Calculations on the band of the Si-H stretch of SiH bonded to three Si (5 modes per cell) at the reacting site before the step Si-H* + MoCl5 → Si-MoCl4* + HCl on Si(100)-(2×1), with one H on each dimer atom (1.2 nm² cell) with rev-vdW-DF2 yield an average length of the stretching bonds of 1.505 Å.
Calculations on the band of the O-H stretch of hydrogen-bonded OH bonded to Si (the higher in wavenumber of 2 such; 2 modes per cell) at the reacting site after the step O-SiHCl2* + H2O → O-SiHCl(OH)* + HCl (earlier: SiHCl3 binds at O-H and loses Cl as HCl) on amorphous SiO2 with 4.1 OH per nm² (1.5 nm² cell) with rev-vdW-DF2 (remark: one small patch, and a learned potential made the glass; the product may have lower forms) yield an average length of the stretching bonds of 0.992 Å.
With PBEsol, we obtain for the band of the Al-O stretch of OH bonded to two Al (one mode per cell) at the reacting site after the step O-H* + MoF6 → O-MoF5* + HF on hydroxyl-terminated α-Al₂O₃(0001) (15.3 μ-OH/nm²) (1.4 nm² per periodic cell) (remark: the product may have lower forms) an average length of the stretching bonds of 1.809 Å.
Calculations on the band of the N-H stretch of weakly hydrogen-bonded NH bonded to two Si (one mode per cell) at the reacting site before the step N-MoF5* + N2H4 → N-MoF4(NHNH2)* + HF (earlier: MoF6 binds at N-H and loses F as HF; one surface proton had also moved) on NH₂/NH-terminated β-Si₃N₄(0001) (6.0 NH₂ nm⁻², 6.0 NH nm⁻²) (1.5 nm² per periodic cell) with PBEsol yield an average length of the stretching bonds of 1.043 Å.
Calculations on the band of the antisymmetric C-H stretch of CH3 bonded to Si (6 modes per cell) at the reacting site after the step Ge-H* + SiMe3(NMe2) → Ge-SiMe3* + HNMe2 on (2×1)-reconstructed Ge(100) surface with each dimer atom capped by a single H (1.3 nm² per periodic cell) with rev-vdW-DF2 (remark: the product may have lower forms) yield an average length of the stretching bonds of 1.102 Å.
With PBEsol, we obtain for the band of the O-H stretch of hydrogen-bonded OH bonded to Si (mixed with the N-H stretch of hydrogen-bonded NH bonded to two Si; the lower in wavenumber of 2 such; one mode per cell) on amorphous Si2N2O with 1.7 NH2, 3.4 OH and 3.4 NH per nm² (1.2 nm² cell) (remark: one small patch, and a learned potential made the glass) an average length of the stretching bonds of 0.993 Å.
With PBEsol, we obtain for the band of the Mo-N stretch of NH bonded to Al and Mo (mixed with the Al-N stretch of NH bonded to Al and Mo; bend of NH bonded to Al and Mo; one mode per cell) at the reacting site after the step N-H* + MoO2Cl2 → N-MoO2Cl* + HCl on NH₂/H-terminated AlN(10-10) (one NH₂ on each surface Al, one H on each surface N) (0.9 nm² per periodic cell) (remark: the product may have lower forms) an average length of the stretching bonds of 1.933 Å.